Computed values

Formula, Symmetry, System, Functional, Remark, Density of states within about 0.4 eV of the Fermi level [states/eV per atom]
orthorhombic tantalum aluminum boride (TaAlB4), Pmmm, "point defect Pb_Al, sublattice concentration 1/4", DFT (PBEsol), -, 0.242
orthorhombic W4GeSi7, Amm2, -, DFT (PBE), -, 0.160
Ti4GeSi7, C2, "Hf substituting for Ti (next to 10 Si), 25% Hf", MS2, -, 0.339
cubic Zr-Ni compound ZrNi5, F-43m, "point defect Cu_Ni (16-fold site), sublattice concentration 1/20", DFT (PBE), doubtful, 0.947